Simulation summary

Crystal, Space group, System, Method, Remark, Result
trigonal Ni2GeAs2TeO12, P312, -, HSE06, -, calculated band gap 4.16 eV
tetragonal Nb4RuPt3, I4/mmm, -, r2SCAN, -, volume 16.0 Å³/atom
cubic Ca3MoO6, Ia-3, -, r2SCAN+U, -, formation energy -2.85 eV/atom
cubic Co4Be3Ge, Im-3m, -, r2SCAN, -, formation energy -0.18 eV/atom
monoclinic Ta10C9, C2/m, -, r2SCAN, -, net magnetic moment 0.00 μB/atom
tetragonal ZnBe4Se5, I-4, -, r2SCAN, -, shear modulus 50 GPa; Young's modulus 123 GPa
Sc2Ta3C5, C2/m, (31-2) surface, r2SCAN, -, work function 3.80 eV
calcium ferrite-type MgAl2O4, Pnma, interstitial F, "r2SCAN, against HSE06's band edges", -, "defect's donor level, below the conduction-band bottom 4.77 eV; defect's acceptor level, above the valence-band top 2.37 eV; defect's deepest level, from the nearer band edge 2.37 eV"
tetragonal HfSiSe (hafnium silicon selenide), P4/nmm, -, r2SCAN+rVV10, -, net magnetic moment 0.00 μB/atom
Bi12SiO20, I23, -, r2SCAN, -, static permittivity that screens a point charge 42.9
hexagonal Hf9Re4Co, P6_3/mmc, -, r2SCAN, -, formation energy -0.35 eV/atom
rhombohedral La4NiBi3S, R3m, (01-18) facet, r2SCAN, "on the Ni side of (01−18), next to Ni", barrier to splitting adsorbed H2 in r2SCAN 0.02 eV; energy of H2's fragments side by side in r2SCAN -0.89 eV
ZnBe3Se4, Amm2, -, "HSE06 with spin-orbit coupling where it matters, averaged at 300 K, over all directions", -, mean hole mass in HSE06 0.49 mₑ
trigonal HgScIO6, P-31c, -, r2SCAN+D4, -, net magnetic moment 0.00 μB/atom
cubic Pd6GaO8, Fm-3m, "(111) facet, slab: large", the study of adsorption in BEEF-vdW (on RPBE's structures), -, spread of the adsorption energy of OH over BEEF-vdW's ensemble 0.16 eV; spread of the adsorption energy of OOH over BEEF-vdW's ensemble 0.41 eV; spread of the adsorption energy of OH less that of OOH over BEEF-vdW's ensemble 0.26 eV
orthorhombic Zn2Ge3O8, Pmn2_1, (010) facet, r2SCAN, -, ionization energy 7.16 eV
orthorhombic LaY2W2N7, Cmc2_1, (010) facet, r2SCAN, -, ionization energy 5.30 eV
rhombohedral Sc3RhS6, R3, -, r2SCAN+rVV10, -, calculated band gap 1.12 eV
cubic ThV26, Im-3m, -, r2SCAN, the magnetic order is undecided, largest atomic moment 0.99 μB; magnetisation 0.00 T; size of the spin polarisation at Fermi level 0.00 %; lead of parallel spins over the best other order -11 meV per magnetic atom
GdGe15Te31I, P1, -, r2SCAN+rVV10, -, volume 33.9 Å³/atom
Nb3W2Si3C, P63/mcm, (10-10) surface, r2SCAN, -, work function 4.81 eV
MnCo3Si6, P-3m1, "neutral Mn vacancy, Mn-rich", r2SCAN, -, formation energy -0.11 eV
monoclinic RhP2O6, C2/c, -, r2SCAN, -, formation energy -1.90 eV/atom
tetragonal ScCu2Ga, P4/mmm, -, r2SCAN, -, net magnetic moment 0.00 μB/atom